First-principles data

1. ScInAlN3 [P3m1], (11-20) surface, 6.3 Å film: PET-OMAD-S (machine-learned potential) surface energy σ 2.1 J/m²
2. YScIn2N4 [Cm], (010) surface, 5.0 Å film: r2SCAN (remark: doubtful: it includes the strain energy of another functional's geometry) surface energy σ 2.3 J/m²
3. Na4TlCl4Br [R-3m], (11-20) surface, film 4.1 angstroms in thickness: PBEsol surface energy σ 0.2 J/m²
4. wurtzite cadmium monosulfide [P63mc], (11-20) surface, film 10.3 angstroms in thickness: PBEsol surface energy σ 0.4 J/m²
5. NiMoP2 [P63/mmc], (11-20) surface, 5.0 Å film: MACE-MPA-0 (machine-learned potential) surface energy σ 1.7 J/m²
6. ordered Sn0.5Ge0.5O2 [Cmmm], (100) surface, film 12.9 angstroms in thickness: PET-OMat-S+D3(BJ) (machine-learned potential) surface energy σ 1.3 J/m²
7. cubic dimagnesium germanide, (111) surface, film 18.4 angstroms in thickness: SCAN (remark: doubtful: it includes the strain energy of another functional's geometry) surface energy σ 0.7 J/m²
8. CaPd2Ge2 [I4/mmm], (100) surface, film 6.5 angstroms in thickness: optB88-vdW (remark: doubtful: it includes the strain energy of another functional's geometry) surface energy σ 1.1 J/m²
9. ordered Ga0.5Al0.5As [P3m1], (11-20) surface, film 8.0 angstroms in thickness: SevenNet-l3i5+D3(BJ) (machine-learned potential) surface energy σ 0.8 J/m²
10. monoclinic HfO2 [P21/c], (010) surface, 7.8 Å film: PBE (remark: doubtful: the cell's symmetry or starting geometry may have kept it from a lower structure) surface energy σ 2.4 J/m²
11. ordered Ge0.5Si0.5P [Cm], (010) surface, film 5.2 angstroms in thickness: PET-MAD-S 1.6 (machine-learned potential) surface energy σ 0.9 J/m²
12. CoFe [P-6m2], (11-20) surface, film 4.9 angstroms in thickness: PBE (remark: doubtful) surface energy σ 3.3 J/m²
13. ordered Hg0.5Zn0.5Se0.5Te0.5 [R3m], (11-20) surface, film 6.5 angstroms in thickness: PET-MAD-S 1.6 (machine-learned potential) surface energy σ 0.3 J/m²
14. Y2C electride [R-3m], (11-20) surface, 9.0 Å film: r2SCAN (remark: doubtful: it includes the strain energy of another functional's geometry) surface energy σ 1.4 J/m²
15. copper [Fm-3m], (110) surface, film 7.6 angstroms in thickness: EAM (force field) surface energy σ 1.5 J/m²; vs experiment: Cu (Fm-3m): mean surface energy 1.72 J/m² (at melting point)
16. Ti3CoPd2Ge3 [Amm2], (010) surface, film 22.9 angstroms in thickness: PBE surface energy σ 1.9 J/m²
17. Hg2In [I4/mmm], (100) surface, film 3.7 angstroms in thickness: PBE+D3 surface energy σ 0.5 J/m²
18. ordered Hf0.5Ti0.5O2 [P21212], (010) surface, film 10.1 angstroms in thickness: vdW-DF-cx (remark: doubtful: it includes the strain energy of another functional's geometry) surface energy σ 1.5 J/m²
19. indium monobismuthide [P4/nmm], (100) surface, film 7.3 angstroms in thickness: PBEsol surface energy σ 0.5 J/m²
20. L10 IrV [P4/mmm], (110) surface, film 9.6 angstroms in thickness: PBE (remark: doubtful: it includes the strain energy of another functional's geometry) surface energy σ 3.0 J/m²
21. tungsten digermanide [I4/mmm], (100) surface, film 11.6 angstroms in thickness: SevenNet-0 (machine-learned potential) surface energy σ 1.1 J/m²
22. beta-tritin tetranitride, (0001) surface, film 3.5 angstroms in thickness: PET-OMat-S (machine-learned potential) surface energy σ 0.8 J/m²
23. cotunnite-type barium diiodide, (001) surface, film 5.4 angstroms in thickness: PBE surface energy σ 0.0 J/m²
24. LaRhGe3 [I4mm], (100) surface, film 6.6 angstroms in thickness: LDA+SOC (remark: doubtful: it includes the strain energy of another functional's geometry) surface energy σ 1.2 J/m²